short-circuited Mo(110)/Hf₀.₅Zr₀.₅O₂(001)/Mo(110) capacitor with a polar Pca2_1 film, 8 cation planes thick, ordered alloy, bcc Mo strained to fit the film, abrupt single-domain model, polarization counted from cubic fluorite, with Pt in place of the metal of the electrode's first plane at its top interface, polarized toward the top interface, at the interface that the polarization points away from; r2SCAN+rVV10 (remark: not checked against measurements; an electrode reconstructed); number of contacts per unit area between film O and electrode Mo atoms 18.9 per nm²; d_min(O_film–Mo_electrode) 2.05 angstrom; mean contact distance between the film's oxygen and the electrode's molybdenum atoms 2.18 angstrom; number of contacts per unit area between film Hf and electrode Mo atoms 11.4 per nm²; d_min(Hf_film–Mo_electrode) 2.97 angstrom; mean contact distance between the film's hafnium and the electrode's molybdenum atoms 3.39 angstrom
IrClF₅ + HCl → IrCl₂F₄ + HF (gas-phase protonolysis); ωB97X-D3(BJ); transition-state entropy at 298 K and 1 bar (relative to the separated reactants, quartet path, step 2 of 2) -112.2 J/(mol K); zero-point contribution to the transition-state enthalpy (relative to the separated reactants, quartet path, step 2 of 2) 7.0 kJ/mol
MoP in P6̄m2, freestanding 1.75 nm thick membrane with (0001) surface orientation, made, 11 atomic layers, P-terminated on both sides, T = 300 K, transport along [112̄0], projected onto atomic spheres; r²SCAN; layer-resolved ballistic conductance fraction (layer 5 from the top, P plane) 0.5 %
antimony adatom on copper (110); r2SCAN+rVV10; dTS(ad–Cu), shortest, lowest-barrier hop 2.44 angstrom; vertical distance above the clean surface's outermost atom at the saddle of the minimum-barrier hop 1.38 angstrom; net Bader charge at the saddle point of the lowest-energy hopping path -0.02 e; magnitude of the Hirshfeld atomic spin population N↑ − N↓ of the adatom at the easiest hop's saddle point 0.00 Bohr magnetons
reduced-density amorphous InGaZnO₄ (ρ = 4.75 g cm⁻³), Zn atom (neighbours O at 1.89, 1.95 and 2.23 Å; nearest metal Zn at 2.74 Å; 4.93 Å from the defect) at an O vacancy holding one H (charge 0; as H on metal; the missing O was bonded to 1 In and 3 Zn; nearest metals Zn at 1.8 Å, Zn at 1.9 Å, In at 2.1 Å, Zn at 2.3 Å and Zn at 3.4 Å); HSE06 on r2SCAN geometries (remark: not checked against measurements; a learned potential made the glass; the isotropic part lacks core polarization; this form is never the stable one in HSE06); ⁶⁷Zn Fermi contact coupling constant 189 MHz; ⁶⁷Zn HFC tensor principal value of least magnitude 177 MHz; ⁶⁷Zn hyperfine tensor eigenvalue of second-largest magnitude 183 MHz; principal ⁶⁷Zn hyperfine coupling constant of largest magnitude 206 MHz
amorphous In-Ga oxide (In:Ga = 3:1), H atom (neighbours In at 1.94 Å (which has 5 O), In at 2.21 Å (5 O); nearest O at 2.78 and 2.91 Å) at an O vacancy holding one H (charge +1; as H on metal; the missing O was bonded to 4 In; nearest metals In at 2.2 Å, In at 2.4 Å, In at 2.6 Å, In at 2.7 Å and Ga at 2.9 Å); LAK on r2SCAN geometries (remark: such values missed their lab check, which had only other elements; a learned potential made the glass); ²H NMR quadrupolar coupling parameter C_Q 0.039 MHz; EFG asymmetry parameter η 0.32
4H-SiC in P63mc, Be on Si's site next to interstitial F, 4H polytype, charge -1, C1 symmetry, local vibrational mode: the 2nd highest of 5; r²SCAN (remark: may lie within the host's longitudinal optical band); fraction of the mode's kinetic energy on a C atom 1.87 Å from the defect's Be atom 0.36; fraction of the mode's kinetic energy on a C atom 1.84 Å from the defect's Be atom 0.08; kinetic energy distribution (KED) fraction for the Be atom in the defect 0.07; kinetic energy distribution (KED) fraction for the F atom in the defect 0.06; fraction of the mode's kinetic energy on a C atom 1.45 Å from the defect's F atom 0.05; fraction of the mode's kinetic energy on a C atom 1.80 Å from the defect's Be atom 0.03
hydroxylated α-Al₂O₃(0001) surface bearing 15.3 bridging OH per nm², reaction O-H* + PCl3 → O-PCl2* + HCl (first ligand exchange), lateral cell size 1.37 nm²; HSE06-D3(BJ)//r2SCAN+rVV10 (remark: r2SCAN+rVV10 missed its lab check on barriers); E(TS) − E(adsorbed reactants) 0.80 eV; ΔE‡ relative to separated reactants 0.11 eV; reverse activation energy relative to the adsorbed products 1.35 eV; overall energy barrier including desorption (largest rise from any state to a subsequent one) 0.80 eV
pristine rutile GeO₂(110) after adsorption of 1.9 HBr/nm², reaction HBr(g) → HBr(surface, split or whole), A = 1.07 nm² per surface cell; RPBE//r2SCAN+rVV10 (remark: not checked against measurements; sensitive to the slab's thickness); average reaction energy from zero to this coverage -0.96 eV; coverage-averaged reaction energy, 0.9 nm⁻² → this coverage -0.94 eV
B-Ta2O5 in C2/c, interstitial N, in the growth that favours it most, with chemical potentials relative to the elements of -1.03 eV for N; r2SCAN with HSE06 band edges (remark: a lower state may be missing; an unsure finite-size correction; not checked against measurements); energy of formation for net charge +5 with the electron chemical potential at the VBM -4.01 eV
amorphous indium-zinc oxide (1:1 In:Zn), In atom (neighbours O at 2.10, 2.17, 2.18 and 2.20 Å; H at 1.83 Å; nearest metal In at 3.25 Å; 1.83 Å from the defect) at an O vacancy holding one H (charge 0; as H on metal; the missing O was bonded to 3 In; nearest metals In at 2.0 Å, In at 2.3 Å, Zn at 2.8 Å, In at 2.8 Å and Zn at 3.2 Å); HSE06 on r2SCAN geometries (remark: not checked against measurements; a learned potential made the glass; it may ionize in a larger cell; this method's Ga and In couplings were 30 to 70% too small in two measured radicals; the isotropic part lacks core polarization; this form is never the stable one in HSE06); ¹¹⁵In Fermi contact hyperfine coupling -49.8 MHz; ¹¹⁵In hyperfine coupling tensor principal component (smallest in magnitude) -41.4 MHz; second-strongest principal hyperfine coupling to the indium-115 nucleus -53.3 MHz; ¹¹⁵In HFCC (largest-magnitude principal component) -54.6 MHz
gaseous TiCl3(StBu), name: (tert-butanethiolato)trichlorotitanium; G0W0@ωB97X-D3(BJ)//ωB97X-D3(BJ) (remark: not checked against measurements); IE of occupied level 13, numbered from the top with degenerate levels merged 14.4 eV; IE of occupied level 14, numbered from the top with degenerate levels merged 15.8 eV; IE of occupied level 15, numbered from the top with degenerate levels merged 18.3 eV; IE of occupied level 16, numbered from the top with degenerate levels merged 22.1 eV; IE of occupied level 17, numbered from the top with degenerate levels merged 22.7 eV; IE of occupied level 18, numbered from the top with degenerate levels merged 22.8 eV
ordered PbZr₀.₅Ti₀.₅O₃ in R3m, Ru replacing Zr (RuZr); HSE06 (remark: a charge may not be stable); highest thermodynamically stable charge state 3 e
thermal ALD, film: RuAl, starting surface: RuAl(110), mixed Al/Ru termination, pulse sequence: RuCl₄, Al(CH₃)₃, doses: 10 Pa for 2 s then 100 Pa for 10 s, with 5 s purges; a mean-field microkinetic model on r2SCAN+rVV10//rev-vdW-DF2 (worse than guessing on published processes) (remark: this model missed its lab check; growth from the precursor alone may be false; the precursor may be bound too weakly, as this method favours another spin; saturation is unsure, as dense layers rebuild the surface; the slab's lower magnetic state isn't used; no growth of RuAl, with solid C favoured; that may be false, as this functional puts deposition too far uphill; not yet steady); net Al gain per ALD cycle at a substrate temperature of 200 °C 0.00 atoms/nm²; net Ru gain per ALD cycle at a substrate temperature of 200 °C 0.065 atoms/nm²
V_O near the a-ZrO₂/a-SiO₂ interface, 5.6 Å from interface 2 in a-SiO₂, coordinated by 2 Si; r²SCAN (remark: one site in one model; shallow levels aren't counted; includes a wider rearrangement of the stack); stable defect charge at EF − EV = 0, with EV that of a-ZrO₂ 2 e; thermodynamically stable charge state for EF at the a-ZrO₂ CBM 0.00 e
amorphous oxide with a metal composition of In:Ga:Zn = 3:1:1, O atom (bonded to 1 In and 2 Ga at 1.85 to 2.04 Å), quenched structure 6, no defects; r2SCAN with semicore states (remark: such values missed their lab check; a learned potential made the glass); ¹⁷O NMR quadrupolar coupling parameter C_Q 5.00 MHz